Computed values

crystal	symmetry	system	method	remark	substitution energy [eV]
LuAuAl	P31m	gallium substituting for aluminum, 1 in 9	GGA-PBEsol	-	0.04
Ta$_{3}$RuSe$_{8}$	Cm	iodine substituting for selenium (site 2 of 4), 1 in 16	r²SCAN	doubtful: it includes the strain energy of another functional's geometry	0.26
Ba$_{2}$RuIrGa$_{6}$	Fm$\bar{3}$m	nickel substituting for ruthenium, 1 in 4	MACE-MPA-0 (machine-learned potential)	-	0.78
2H graphite (C)	-	sulfur on a lattice site (site 1 of 2), 1 in 48	PET-MAD-S 1.6 (machine-learned potential)	doubtful: it includes the strain energy of another functional's geometry	4.37
Hf4AuGaN2	P-6m2	Fe substituting for Ga, 1 in 4	HSE06	doubtful	1.62
double perovskite Sr$_{2}$AlTaO$_{6}$	-	bismuth substituting for tantalum, 1 in 4	SevenNet-l3i5 (machine-learned potential)	doubtful	8.60
Cs$_{2}$ThCl$_{6}$	Fm$\bar{3}$m	barium substituting for cesium, 1 in 8	GGA-PBEsol	-	1.15
Cd$_{3}$Zn$_{5}$Te$_{8}$	Pmm2	bismuth substituting for tellurium (site 5 of 6), 1 in 16	HSE06	doubtful	2.23
Y5AuSe4	I4/m	Zr substituting for Y (next to 2 Au and 4 Se), 1 in 20	r2SCAN+SOC	doubtful: it includes the strain energy of another functional's geometry	1.24
Au$_{2}$AgAlTe$_{4}$	I$\bar{4}$2m	manganese substituting for gold, 1 in 8	GGA-PBEsol	-	-0.01
Ni$_{2}$SbTe$_{3}$	P$\bar{3}$m1	gallium substituting for nickel (next to 6 Te), 1 in 12	r²SCAN	-	0.25
RbCaH3	Pm-3m	Y substituting for Ca, 1 in 8	PET-OMat-S (machine-learned potential)	-	0.27
PdAgTl$_{2}$Cl$_{6}$	I4/m	cadmium substituting for thallium, 1 in 6	PET-OMat-S (machine-learned potential)	-	-0.16
Ta$_{3}$MoAs$_{4}$P$_{4}$	Cm	niobium substituting for tantalum (next to 5 As, 3 P and 3 Ta), 1 in 9	GGA-PBEsol	-	-0.15
L12 AuCu$_{3}$	-	yttrium substituting for gold, 1 in 8	r²SCAN	doubtful	0.40
Cd3Zn3S5Se	P1	Li substituting for Zn (site 1 of 3), 1 in 6	vdW-DF-C09	doubtful: it includes the strain energy of another functional's geometry	-0.13